Compound	Space group	System	Theory	Remark	Result
Cu2CdSiSe4	I-42m, #121	-	r2SCAN	signs depend on the cell's orientation	second-order nonlinear coefficient d14 -39.3 pm/V
ZnAlAsS	R3m, #160	at 600 K	r2SCAN	-	50% thermal conductivity accumulation frequency at 100 nm grain size 73 cm^-1; 90% thermal conductivity accumulation frequency at 100 nm grain size 133 cm^-1